Simulation summary

Crystal; Functional; Eckart-barrier tunneling enhancement factor at the highest saddle point at 100 °C; Eckart-barrier tunneling enhancement factor at the highest saddle point at 200 °C; Eckart-barrier tunneling enhancement factor at the highest saddle point at 300 °C; Eckart-barrier tunneling enhancement factor at the highest saddle point at 400 °C
gas-phase conversion of MoCl₄ to Mo(NH₂NH)Cl₃ via protonolysis by N₂H₄ with release of HCl; ωB97M-V//ωB97X-D3(BJ); 1; 1; 1; 1